r²SCAN gives an In atom dissolved interstitially in amorphous Ta3N5 (q = +3, average of the lowest-energy sites of the cells) (remark: this method missed its lab check; a learned potential made the glass) a distance from In to its nearest neighbor of 2.16 Å.